DFT results

When TiW$_{7}$ (Im$\bar{3}$m) is calculated with r2SCAN+SOC, the density of electronic states g(E) within roughly 0.4 eV on either side of the Fermi level is 0.418 states/eV per atom.

We ran BLYP on Pt$_{\mathrm{Ni}}$ in PdCo$_{2}$NiGe$_{2}$ (P3m1) (on 1 of 6 sublattice sites) and found that its density of electronic states g(E) within roughly 0.4 eV on either side of the Fermi level is 0.786 states/eV per atom, its spin polarization P close to the Fermi level is -5.48 % and its highest spin moment of any atom is 0.219 Bohr magnetons.

When Nb$_{\mathrm{Pd}}$ in Cu3Au-type PdCu$_{3}$ (on 1 of 8 sublattice sites) is calculated with LDA, the density of electronic states g(E) within roughly 0.4 eV on either side of the Fermi level is 0.451 states/eV per atom.

When O$_{\mathrm{N}}$ (next to 1 Hf, 1 Ti and 4 Zr) in HfZr$_{3}$TiN$_{5}$ (I4mm) (10% O substitution) is calculated with r2SCAN, the density of electronic states g(E) within roughly 0.4 eV on either side of the Fermi level is 0.366 states/eV per atom.

We ran r2SCAN on V$_{\mathrm{Pt}}^{×}$ (site 2 of 2) in RuPt$_{4}$NiGe$_{4}$ (Amm2) (simulation box of 30 atoms) and found that its density of electronic states g(E) within roughly 0.4 eV on either side of the Fermi level is 0.455 states/eV per atom.

We ran LDA on Ta$_{2}$NbWSi$_{8}$ (P2/m) and found that its density of electronic states g(E) within roughly 0.4 eV on either side of the Fermi level is 0.248 states/eV per atom.

We ran r2SCAN on Cl$_{\mathrm{S}}$ (site 2 of 2) in Sc$_{6}$Se$_{2}$S$_{3}$ (C2/m) (on 1 of 9 sublattice sites) and found that its density of electronic states g(E) within roughly 0.4 eV on either side of the Fermi level is 0.563 states/eV per atom.

We ran HSE06 on S$_{\mathrm{Se}}$ (3-fold site) in Pt$_{4}$CuSe$_{8}$ (R$\bar{3}$m) (on 1 of 16 sublattice sites) and found that its density of electronic states g(E) within roughly 0.4 eV on either side of the Fermi level is 0.162 states/eV per atom.

When the ordered ScTe$_{0.5}$S$_{0.5}$(11$\bar{2}$0) surface (P6$_{3}$/mmc) (9.5 Å thick) is calculated with v2-sregTM, the density of electronic states g(E) within roughly 0.4 eV on either side of the Fermi level is 0.617 states/eV per atom.

When Pt$_{2}$Au$_{2}$Mg$_{3}$Ag (R$\bar{3}$m) is calculated with PBEsol (remark: doubtful), the density of electronic states g(E) within roughly 0.4 eV on either side of the Fermi level is 0.409 states/eV per atom.

We ran r2SCAN+rVV10+SOC on a neutral Zn-on-Ge antisite (site 1 of 3) in Sr2Zn3SnGe4 (P-4m2) (30-atom cell) and found that its density of electronic states g(E) within roughly 0.4 eV on either side of the Fermi level is 0.252 states/eV per atom.

When Ti4NbCN4 (R-3m) is calculated with r2SCAN, the density of electronic states g(E) within roughly 0.4 eV on either side of the Fermi level is 0.370 states/eV per atom.

We ran r2SCAN on Sc$_{\mathrm{In}}$ (site 1 of 2) in InSb-IV (Cmcm) (on 1 of 12 sublattice sites) and found that its density of electronic states g(E) within roughly 0.4 eV on either side of the Fermi level is 0.352 states/eV per atom.

We ran rev-vdW-DF2 on Nb2Sn2TeS5Se2 (Cm) and found that its density of electronic states g(E) within roughly 0.4 eV on either side of the Fermi level is 0.364 states/eV per atom and its ΔH$_{mix}$ relative to NbSnS$_{3}$Se (Pm) and NbSnTe$_{3}$Se (Pm) is 9.311 meV per atom.

When Fe$_{2}$PtCo$_{5}$Ni (Cm) is calculated with PBEsol, the density of electronic states g(E) within roughly 0.4 eV on either side of the Fermi level is 1.097 states/eV per atom, the spin polarization P close to the Fermi level is -47.57 %, the highest spin moment of any atom is 2.623 Bohr magnetons and the ΔH$_{mix}$ relative to Fe$_{2}$PtNi$_{6}$ (C2/m) and Fe$_{2}$PtCo$_{6}$ (C2/m) is 1.682 meV per atom.

We ran r2SCAN on C$_{\mathrm{i}}^{×}$ in Ca$_{3}$PdGe$_{3}$ (Cmcm) (simulation box of 28 atoms) and found that its density of electronic states g(E) within roughly 0.4 eV on either side of the Fermi level is 0.296 states/eV per atom.